Cu$_{2}$S$_{4}$SnZn (I$\bar{4}$, no. 82) by GGA-PBE => energy relative to the Pmn21 structure -9.23 meV/atom